First-principles data

We ran G0W0+BSE on C2H8N2 (P2_1/c, No. 14) (at p = 2 GPa) and found that its binding energy of the lowest direct exciton is 0.786 eV, its energy of the lowest bright exciton is 6.750 eV and its refractive index at 589 nm with excitons is 1.641.

When HNaSe (P2_1/m, No. 11) (under +1.5% shear between [001] and [010]) is calculated with TASK (remark: doubtful), the hole mass (harmonic mean over directions) is 0.957 m_e.